First-principles data

Formula & Method & Remark & Splitting to the next level [meV] \\
\hline
Si with 1×10¹³ cm⁻³ Sb at −0.1% strain & VASP (r²SCAN) & the next with an even envelope & 6.32 \\